Formula; Case; Theory; Remark; Anisotropic ¹⁸⁷Re hyperfine constant b (A∥ = a + 2b) [MHz]
4H-SiC; Re-on-Si substitution (Re_Si), 4H polytype, charge +2, spin 1/2, on the quasi-cubic site of Si, about C1 symmetry, nucleus: Re with 4 C at 1.94 to 1.95 Å, part of the defect and with the most spin; HSE06; "transition-metal guests' couplings missed their lab check; the orbital term is left out, and may be large"; -166